Simulation summary

Calculations on an O atom (bonded to 2 Ga and 1 Zn; 2.84 Å from the defect) at interstitial H (charge -1; as H on metal; nearest metals Ga at 1.6 Å, Ga at 3.3 Å, Zn at 3.5 Å, Zn at 3.5 Å and Ga at 3.6 Å) in amorphous InGaZnO4 with a low mass density of 4.75 g cm⁻³ with LAK on r2SCAN geometries (remark: such values missed their lab check; a learned potential made the glass; usually not the lowest form at this charge; includes a lasting rearrangement of the glass) yield a quadrupole coupling C_Q of ¹⁷O of 4.99 MHz.